Compound; Symmetry; Case; Functional; Remark; Result
zincblende GaP; -; copper incorporated on the gallium sublattice (CuGa), in its lowest form at each charge; DD-r2SCAN; not checked against measurements; "relaxation volume (charge -1, Fermi level at the valence band top) -5.2 Å³; relaxation volume (charge -1, Fermi level at the conduction band bottom) -2.3 Å³; slope of the formation energy with tensile biaxial strain in the (001) plane (charge -1, Fermi level at the valence band top, minimum over orientations) -31 meV/%; slope of the formation energy with tensile biaxial strain in the (001) plane (charge -1, Fermi level at the valence band top, maximum over orientations) 66 meV/%; slope of the formation energy with tensile strain under uniaxial stress along [110] (charge -1, Fermi level at the valence band top, minimum over orientations) -15 meV/%; slope of the formation energy with tensile strain under uniaxial stress along [110] (charge -1, Fermi level at the valence band top, maximum over orientations) 32 meV/%"
tetragonal (P42/nmc) ZrO2 with La on 6.25% of the cation sites and Ta on 6.25% of the cation sites; -; clamped to the polar phase's (001) plane at 0% biaxial strain, in its own lowest orientation, one quasi-random Zr28La2Ta2O64 cell; r2SCAN+rVV10; this method missed its lab check; "mean static permittivity (at fixed strain) 56.6; static permittivity normal to the film (at fixed strain, with its fourfold axis in the film's plane) 79.3; lowest principal static permittivity (at fixed strain) 20.3; middle principal static permittivity (at fixed strain) 59.8; highest principal static permittivity (at fixed strain) 89.7"
0°-aligned BN bilayer undergoing interlayer slip from Ab-Bc to Ab-Ca stacking; -; under a vertical pressure of 2 GPa, sites lettered from the bottom, anions in capitals; LDA; the same calculation in r2SCAN+rVV10 missed its lab check; width of a shear domain wall (Frenkel-Kontorova model) 5.11 nm
Mo(CO)6 adsorption on OH- and H-covered Si(100)-2×1, one OH and one H per dimer, all OH on the same side of the row; -; coverage 0.85 per nm², intact; r2SCAN+rVV10; -; shortest nonbonded distance from adsorbate O to surface Si 3.13 Å
non-crystalline In–Ga–Zn oxide with [In]:[Ga]:[Zn] = 2:2:1; -; "O atom (bonded to 1 In, 1 Ga and 1 Zn; 3.74 Å from the defect) at interstitial H (charge -1; as a hydroxyl; nearest metals Ga at 2.3 Å, In at 2.7 Å, Ga at 2.9 Å, In at 2.9 Å and Ga at 2.9 Å)"; r²SCAN; "not checked against measurements; a learned potential made the glass; metals trap two of the electrons, and in HSE06 such forms are almost never as stable as charge +1; without the cell's charged background, about 0.2 eV higher per unit of positive charge; with the core hole its sign may differ"; "initial-state O 1s binding-energy shift (relative to its element's mean in the defect-free film) 0.00 eV; initial-state O 1s binding-energy shift (relative to the same atom without the defect) 0.11 eV"
amorphous In-Ga oxide (In:Ga = 1:5); -; "O atom (bonded to 2 In and 1 Ga; 2.99 Å from the defect) at interstitial H (charge +1; as a hydroxyl; nearest metals Ga at 2.4 Å, Ga at 2.5 Å, In at 2.5 Å, Ga at 2.8 Å and Ga at 2.9 Å)"; HSE06 on r2SCAN geometries; "such values missed their lab check; a learned potential made the glass"; quadrupole coupling C_Q of ¹⁷O 4.31 MHz
MoO(NH2)* → Mo(NH2)* + O* on the Mo/N-terminated β-Mo2N(001) surface; -; -; optB88-vdW//rev-vdW-DF2; the same calculation in rev-vdW-DF2 missed its lab check; activation barrier from the adsorbed reactant 1.76 eV
Al1 Ru1; Pm-3m; [1-10] step on the (110) surface, unreconstructed, one layer high, from the vicinal (2 2 -1) surface with terraces 6.0 Å wide, lowest-energy edge termination in PBEsol at midway chemical potentials, whose least coordinated atom is Al with 7 neighbours, with 0.5 more Al atoms per period than the crystal and its terraces would have; RPBE on rescaled PBEsol geometries; such dipoles came out smaller than the few measured ones; step dipole moment per period (positive if it lowers the work function) 0.080 D
CoCl(ads) on (Co,Si)-terminated CoSi(100) (Si precoverage = 15.4 atoms/nm²); -; 1.56 nm² cell; optB88-vdW//rev-vdW-DF2; "the same calculation in rev-vdW-DF2 missed its lab check on clean surfaces; the surface itself rearranges; the layer rearranges into a higher form than its reference, and a lower one may exist; an adsorbed state may be short-lived; the layer is metastable; the clean surface's cell may differ in width"; change in adsorption energy from the clean surface (positive if weaker) -0.44 eV
OH-terminated amorphous SiO2 (4.1 OH nm⁻²); -; "reaction C3H9OSi* + H* → C3H10OSi at a full inhibitor layer of (diethylamino)trimethylsilane (bound by SiMe3(NEt2) + H* → SiC3H9* + C4H11N; 2.8 per nm²), 1.45 nm² cell"; transition-state theory on rev-vdW-DF2//r2SCAN+rVV10; "r2SCAN+rVV10 missed its lab check on layers' densities and losses; one patch of a glass that a learned potential made; the slab has a lower form; with estimated vibrations"; "Arrhenius activation energy of desorption of the gaseous product (250 °C) 0.51 eV; log10 of the rate constant of desorption of the gaseous product in s⁻¹ (250 °C) 12.6"
Ag; Fm-3m; free-standing (111) nanofilm (thickness 0.71 nm), 3 atomic layers, 300 K, current along [1-21]; PBEsol + non-self-consistent spin-orbit coupling on rescaled r2SCAN geometries; not checked against measurements; "ballistic conductance per width 8.28 G₀/nm; ballistic conductance per cross-sectional area 0.914 ×10¹⁵ S/m²; ratio to the bulk's ballistic conductance per area 1.03; ratio to the bulk's conductivity (at the same constant relaxation time) 1.00"
reaction star-C4* → CCC* + C* on Ni/Si-terminated NiSi(111); -; star-C4: three bare carbon atoms around a fourth; harmonic transition-state theory on r2SCAN+rVV10//rev-vdW-DF2; "the same calculation in rev-vdW-DF2 missed its lab check on barriers; the surface itself rearranges"; "log10 of the forward rate constant in s⁻¹ (200 °C) -0.3; log10 of the forward rate constant in s⁻¹ (300 °C) 2.2; log10 of the forward rate constant in s⁻¹ (400 °C) 3.9; log10 of the backward rate constant in s⁻¹ (300 °C, per site at unit coverages) -7.9"
coordination change from octahedral [HfF2(OH)3(H2O)]⁻ to trigonal bipyramidal [HfF2(OH)3]⁻ in aqueous medium (spin multiplicity 1 for both); -; balanced by liquid water; PBE0-D3(BJ)/SMD//B3LYP-D4 with no outer waters; not checked against measurements; standard Gibbs energy change at 25 °C 2.8 kJ/mol
wurtzite AlN with In on 16.7% of the cation sites, with the dopants confined to every second basal plane; -; stress-free, Al40In8N48 cell; r²SCAN; the same calculation in HSE06 missed its lab check; computed band gap (counting any defect levels) 3.23 eV
wurtzite ZnO with 8.33% of the anions replaced by Se; -; stress-free, Zn48O44Se4 cell, single domain; r²SCAN; not checked against measurements; "elastic constant C11 191 GPa; elastic constant C12 113 GPa; elastic constant C13 102 GPa; elastic constant C33 214 GPa; elastic constant C44 37 GPa"
adsorbed HfF4 on the O-terminated TiN(111) surface, where O fully occupies the next N layer and every third O carries one H; -; coverage 1.08 per nm², intact; rev-vdW-DF2; an idealized termination; shortest bond from adsorbate Hf to surface O 2.24 Å